HSE06 gives ZnWO4 (P2/c) a maximum directional lattice thermal conductivity κ_lat at T = 300 K (BTE with HSE06 force constants) of 5.54 W m-1 K-1.

HSE06, on the structure from r2SCAN+rVV10 predicts that BiNbO₄ (C2/c, No. 15) has an ε∞ (HSE06) of 5.78.

r2SCAN gives Pd₄CuH₂ (C2/m, No. 12) a volume per atom of 11.0 Å³/atom.

r2SCAN predicts that the (001) surface of Ca4LuO(BO3)3 (Cm) has a surface energy σ of 1.09 J m-2.

r2SCAN gives Ti₂BS (P6₃/mmc, No. 194) (spin-orbit: if heavy) a r2SCAN resistivity of a square wire of width 8 nm at 300 K, including any spin-orbit correction of 28.7 micro-ohm cm.

r2SCAN gives Pd2AgZn (P4/mmm) a calculated bandgap energy of 0.00 eV.

HSE06 gives ordered HgAs₁.₅P₀.₅ (Cm, No. 8) a calculated bandgap energy of 0.00 eV.

PBEsol, quasi-harmonic to first order predicts that DyYbMg₄Cd₂ (P4̄m2, No. 115) has an average linear thermal expansion coefficient at 300 K (PBEsol) of 20.2 10⁻⁶/K, a PBEsol Grüneisen parameter γ at 300 K of 1.58 and an αV BT (300 K, PBEsol) of 2.77 MPa/K.